Q: What does DFT-PBEsol give for In2GeSiO7 (Cm, No. 8) (biaxially strained by -0.75% in the (001) plane)?
A: The electron effective mass is 0.30 electron masses.

Q: What does DFT-r2SCAN give for InGaSeTe (Ima2, No. 46) (remark: doubtful)?
A: The electron effective mass is 0.24 electron masses.

Task: estimate the DFT-PBE result for GaSc2H9 (P-3m1, No. 164).
Answer: electron effective mass 1.20 electron masses

Q: What does DFT (LDA) give for YScGaN3 (Imm2) (at 15 GPa)?
A: The electron effective mass is 0.31 electron masses.

Task: estimate the DFT-PBE result for SrPbHf2O6 (P4/mmm) (remark: doubtful).
Answer: electron effective mass 0.82 electron masses

Q: What does mBJ give for α-BiB3O6 (C2) (+2.25% biaxial strain in the (100) plane, other dimensions held)?
A: The electron effective mass is 1.28 electron masses.

Q: What does GLLB-SC give for SnSiC2 (P3m1, No. 156) (uniaxial strain ∥ [1-100]: +3%)?
A: The electron effective mass is 0.41 electron masses.

Q: What does PW91 give for ZrSiC2 (P63mc, No. 186)?
A: The electron effective mass is 0.24 electron masses.

Q: What does DFT-PBEsol give for Ba2ZrPbO6 (Fm-3m, No. 225)?
A: The electron effective mass is 0.36 electron masses.

Q: What does DFT-PBE give for scheelite CaWO4?
A: The electron effective mass is 3.13 electron masses.

Task: estimate the DFT-PBEsol result for AlBiFe2O6 (R3) (-3% uniaxial strain along [0001]).
Answer: electron effective mass 1.60 electron masses

Q: What does DFT-PBEsol give for CuScSSe (Pmm2, No. 25)?
A: The electron effective mass is 0.96 electron masses.

Task: estimate the PBE+D3(BJ) result for SnSSe (P3m1, No. 156).
Answer: electron effective mass 0.31 electron masses

Task: estimate the DFT-PBEsol result for LaFeAl2O6 (I-42m, No. 121) (remark: not the ground state).
Answer: electron effective mass 1.97 electron masses

Task: estimate the PBEsol+D3(BJ) result for La4O3S3 (P2/m) (at 4.5 GPa).
Answer: electron effective mass 0.81 electron masses

Q: What does DFT-PBEsol give for Ta2O5 (Pmmn, No. 59) ((100) plane strained biaxially by +1%, remaining dimensions unchanged)?
A: The electron effective mass is 0.46 electron masses.